DFT results

crystal  system  method  remark  result
gaseous TiCl2(NH2)  name: amidodichlorotitanium  r2SCAN-D4//ωB97X-D3(BJ)  not checked against measurements  vertical IE 8.00 eV; IE_ad 7.83 eV; VEA 0.69 eV; EA_ad 1.08 eV; anion vertical electron detachment energy (VEDE) 1.66 eV
gaseous PdBr  name: palladium monobromide  PBE0-D3(BJ)//ωB97X-D3(BJ)  not checked against measurements; includes a large, rough spin-orbit shift  vertical IE 9.23 eV; IE_ad 9.22 eV
gaseous TiCl3(OiPr)  name: trichloro(isopropoxo)titanium  ωB97M-V//ωB97X-D3(BJ)  not checked against measurements  vertical IE 11.05 eV; VEA 1.67 eV; EA_ad 2.40 eV; anion vertical electron detachment energy (VEDE) 2.98 eV
gaseous TeHPh  name: hydrido(phenyl)tellurium  CCSD(T)//ωB97X-D3(BJ)  not checked against measurements  vertical IE 8.31 eV; IE_ad 7.92 eV
gaseous CrF3  name: chromium trifluoride  PBE0-D3(BJ)//ωB97X-D3(BJ)  not checked against measurements  vertical IE 11.69 eV; IE_ad 11.41 eV; VEA 1.23 eV; EA_ad 2.26 eV; anion vertical electron detachment energy (VEDE) 3.42 eV
gaseous WHCl4  name: tetrachlorohydridotungsten  ωB97M-V//ωB97X-D3(BJ)  not checked against measurements  vertical IE 8.55 eV; IE_ad 8.32 eV; VEA 2.57 eV; EA_ad 3.24 eV; anion vertical electron detachment energy (VEDE) 3.72 eV
gaseous VO2(OH)  name: hydroxodioxovanadium  CCSD(T)//ωB97X-D3(BJ)  not checked against measurements; spin-contaminated  vertical IE 11.39 eV
gaseous InMe2(tBu)  name: (tert-butyl)dimethylindium  ωB97M-V//ωB97X-D3(BJ)  not checked against measurements  vertical IE 8.01 eV; IE_ad 7.03 eV; EA_ad 0.40 eV; anion vertical electron detachment energy (VEDE) 1.11 eV
gaseous SiMe(OEt)2  name: diethoxo(methyl)silicon  B2GP-PLYP-D3(BJ)//ωB97X-D3(BJ)  not checked against measurements  vertical IE 7.21 eV; IE_ad 5.68 eV; VEA 0.36 eV; EA_ad 1.06 eV; anion vertical electron detachment energy (VEDE) 1.85 eV
gaseous Si(SiCl3)Cl2  name: dichloro(trichlorosilyl)silicon  r2SCAN-D4//ωB97X-D3(BJ)  not checked against measurements  vertical IE 8.55 eV; VEA 2.01 eV; EA_ad 2.91 eV; anion vertical electron detachment energy (VEDE) 3.57 eV
gaseous (SiH2O)3  name: cyclotrisiloxane  ωB97M-V//ωB97X-D3(BJ)  -  vertical IE 10.79 eV; IE_ad 10.47 eV
gaseous ZrCl3(O2CH)  name: trichloro(formato)zirconium  B2GP-PLYP-D3(BJ)//ωB97X-D3(BJ)  not checked against measurements  vertical IE 11.53 eV; IE_ad 10.58 eV; VEA 0.89 eV; EA_ad 1.37 eV; anion vertical electron detachment energy (VEDE) 1.87 eV
gaseous Sb(OEt)2  name: diethoxoantimony  PBE0-D3(BJ)//ωB97X-D3(BJ)  not checked against measurements  vertical IE 7.38 eV; IE_ad 6.81 eV; VEA 0.83 eV; EA_ad 1.18 eV; anion vertical electron detachment energy (VEDE) 1.31 eV
gaseous MoF5(NCO)  name: pentafluoro(isocyanato)molybdenum  B2GP-PLYP-D3(BJ)//ωB97X-D3(BJ)  not checked against measurements  vertical IE 12.42 eV; IE_ad 11.35 eV; VEA 3.53 eV
gaseous SiMe(OSiH3)  name: methyl(siloxo)silicon  r2SCAN-D4//ωB97X-D3(BJ)  not checked against measurements  vertical IE 8.18 eV; IE_ad 7.66 eV; VEA 0.36 eV; EA_ad 0.60 eV; anion vertical electron detachment energy (VEDE) 0.84 eV
gaseous EtCp  name: ethylcyclopentadienyl radical  ωB97M-V//ωB97X-D3(BJ)  not checked against measurements; spin-contaminated  vertical IE 7.88 eV
gaseous CH2ClI  name: chloroiodomethane  PBE0-D3(BJ)//ωB97X-D3(BJ)  -  vertical IE 9.63 eV; IE_ad 9.57 eV
gaseous MoCp(OMe)  name: (cyclopentadienyl)(methoxo)molybdenum  ωB97M-V//ωB97X-D3(BJ)  not checked against measurements  vertical IE 6.19 eV; IE_ad 6.01 eV; VEA 0.33 eV; EA_ad 0.41 eV; anion vertical electron detachment energy (VEDE) 0.38 eV
gaseous GeCl3  name: trichlorogermyl radical  PBE0-D3(BJ)//ωB97X-D3(BJ)  not checked against measurements  vertical IE 9.63 eV; IE_ad 8.53 eV; VEA 2.82 eV; EA_ad 3.74 eV; anion vertical electron detachment energy (VEDE) 4.36 eV
gaseous SnCl4(SMe2)  name: tetrachloro(dimethyl sulfide)tin  ωB97M-V//ωB97X-D3(BJ)  not checked against measurements  vertical IE 10.03 eV; adiabatic ionization potential (cation consists of loosely bound fragments) 8.67 eV; VEA 1.06 eV; EA_ad 2.29 eV; anion vertical electron detachment energy (VEDE) 3.26 eV
gaseous La(SH)3  name: tris(sulfanyl)lanthanum  CCSD(T)//ωB97X-D3(BJ)  not checked against measurements  vertical IE 9.47 eV; IE_ad 8.46 eV; VEA 1.18 eV; EA_ad 1.37 eV; anion vertical electron detachment energy (VEDE) 1.66 eV
gaseous TaOF  name: fluorooxotantalum  B2GP-PLYP-D3(BJ)//ωB97X-D3(BJ)  not checked against measurements  vertical IE 8.13 eV; IE_ad 8.04 eV; VEA 1.39 eV; EA_ad 1.65 eV
gaseous P(OH)3  name: trihydroxyphosphine  PBE0-D3(BJ)//ωB97X-D3(BJ)  not checked against measurements  vertical IE 9.74 eV; IE_ad 8.67 eV; adiabatic electron affinity (anion is a weakly bound complex of fragments) 0.17 eV; VDE of the anion (dissociated into weakly bound fragments) 1.16 eV
gaseous Si(SiH3)Cl  name: chloro(silyl)silicon  r2SCAN-D4//ωB97X-D3(BJ)  this method's mean absolute error is over its lab check's limit  vertical IE 8.36 eV